DFT results

Calculations on MoS2: monolayer MoS2 with 2 Ni and 1 Re added, and 1 Mo and 1 S removed, structure 5ef1a2 with r2SCAN meta-GGA yield an E − E<sub>initial</sub> of -0.19 eV.
With r2SCAN meta-GGA, we obtain for trigonal Co<sub>2</sub>AlSi<sub>2</sub> (space group No. 164) a formation energy per atom of -0.5 eV/atom.